First-principles data

## Hf2TiSiO8 in I-4m2
PET-OMat-S (machine-learned potential) results
energy of mixing from HfSiO4 and HfTiO4 in the I41/amd structure: 8.755 meV/atom